Calculated properties

When gaseous SbMe2(OiPr) (name: isopropoxodimethylantimony) is calculated with B2GP-PLYP-D3(BJ)//ωB97X-D3(BJ) (remark: not checked against measurements), the vertical IP is 8.47 eV and the adiabatic ionization energy (AIE) is 7.94 eV.
When gaseous ZrF4(NCMe) (name: (acetonitrile)tetrafluorozirconium) is calculated with CCSD(T)//ωB97X-D3(BJ) (remark: not checked against measurements), the vertical IP is 13.77 eV, the IP_ad (cation rearranges during geometry optimization) is 11.29 eV and the vertical detachment energy of the rearranged anion is 2.97 eV.
We ran B2GP-PLYP-D3(BJ)//ωB97X-D3(BJ) on gaseous Y(NH2)(NEtMe)2 (name: amidobis(ethylmethylamido)yttrium) (remark: not checked against measurements) and found that its vertical IP is 7.38 eV, its IP_ad (cation rearranges during geometry optimization) is 6.73 eV, its adiabatic EA is 0.33 eV and its VDE (anion) is 0.61 eV.
When gaseous SiCl3(iPr-amd) (name: trichloro(N,N'-diisopropylacetamidinato)silane) is calculated with PBE0-D3(BJ)//ωB97X-D3(BJ) (remark: not checked against measurements), the vertical IP is 8.45 eV, the adiabatic ionization energy (AIE) is 8.07 eV, the adiabatic EA is 0.42 eV and the VDE (anion) is 1.80 eV.
We ran ωB97M-V//ωB97X-D3(BJ) on gaseous SbCl3(NHMe2) (name: trichloro(dimethylamine)antimony) (remark: not checked against measurements) and found that its vertical IP is 9.30 eV, its adiabatic ionization energy (AIE) with the cation as a loose complex of fragments is 8.13 eV, its vertical electron affinity (VEA) is 0.08 eV, its adiabatic EA is 1.57 eV and its VDE (anion) is 3.52 eV.
We ran CCSD(T)//ωB97X-D3(BJ) on gaseous GeCl3(OEt) (name: trichloro(ethoxy)germane) (remark: not checked against measurements) and found that its vertical IP is 11.11 eV, its vertical electron affinity (VEA) is 0.08 eV, its adiabatic EA is 1.45 eV and its VDE (anion) is 3.23 eV.
When gaseous Hf(NMe2)3(OAc) (name: (acetato)tris(dimethylamido)hafnium) is calculated with ωB97M-V//ωB97X-D3(BJ) (remark: not checked against measurements), the vertical IP is 7.62 eV and the adiabatic ionization energy (AIE) is 6.82 eV.
When gaseous AsMe2(OSiMe3) (name: dimethyl(trimethylsiloxy)arsine) is calculated with ωB97M-V//ωB97X-D3(BJ) (remark: not checked against measurements), the vertical IP is 8.64 eV and the adiabatic ionization energy (AIE) is 7.96 eV.
When gaseous MgPhCl (name: chloro(phenyl)magnesium) is calculated with CCSD(T)//ωB97X-D3(BJ) (remark: not checked against measurements), the vertical IP is 9.22 eV, the IP_ad (cation rearranges during geometry optimization) is 8.30 eV, the vertical electron affinity (VEA) is 0.17 eV, the adiabatic EA is 0.81 eV and the VDE (anion) is 1.49 eV.
When gaseous LaPhCl2 (name: dichloro(phenyl)lanthanum) is calculated with CCSD(T)//ωB97X-D3(BJ) (remark: not checked against measurements), the vertical IP is 8.93 eV, the IP_ad (cation rearranges during geometry optimization) is 7.53 eV, the vertical electron affinity (VEA) is 1.09 eV, the EA_ad (rearranged anion structure) is 1.23 eV and the vertical detachment energy of the rearranged anion is 1.41 eV.
We ran PBE0-D3(BJ)//ωB97X-D3(BJ) on gaseous Co(CO)2(NO)(SMe2) (name: dicarbonyl(dimethyl sulfide)(nitrosyl)cobalt) (remark: not checked against measurements; the double hybrid and the other functionals disagree) and found that its vertical IP is 7.40 eV.
We ran r2SCAN-D4//ωB97X-D3(BJ) on gaseous Co(OAc)3 (name: tris(acetato)cobalt) (remark: not checked against measurements) and found that its vertical IP is 8.40 eV, its adiabatic ionization energy (AIE) is 8.25 eV, its vertical electron affinity (VEA) is 0.62 eV and its adiabatic EA is 2.37 eV.
When gaseous GeF4(OH2) (name: aquatetrafluorogermanium) is calculated with CCSD(T)//ωB97X-D3(BJ) (remark: not checked against measurements), the vertical IP is 14.25 eV, the vertical electron affinity (VEA) is 0.20 eV, the adiabatic electron affinity for forming the anion as weakly bound fragments is 1.46 eV and the VDE (anion optimizes to a loose complex of fragments) is 4.18 eV.
We ran PBE0-D3(BJ)//ωB97X-D3(BJ) on gaseous Fe(CO)4(PMe3) (name: tetracarbonyl(trimethylphosphine)iron) (remark: not checked against measurements; the double hybrid and the other functionals disagree) and found that its vertical IP is 7.49 eV, its adiabatic ionization energy (AIE) is 6.74 eV and its adiabatic electron affinity for forming the anion as weakly bound fragments is 0.40 eV.
We ran PBE0-D3(BJ)//ωB97X-D3(BJ) on gaseous Nb(O)Et3 (name: triethyloxoniobium) (remark: not checked against measurements) and found that its vertical IP is 8.98 eV, its IP_ad (cation rearranges during geometry optimization) is 7.76 eV, its vertical electron affinity (VEA) is 0.09 eV, its adiabatic EA is 0.59 eV and its VDE (anion) is 1.07 eV.
We ran r2SCAN-D4//ωB97X-D3(BJ) on gaseous P(NEt2)2(OH) (name: bis(diethylamino)(hydroxy)phosphine) (remark: not checked against measurements) and found that its vertical IP is 6.95 eV and its adiabatic ionization energy (AIE) is 6.69 eV.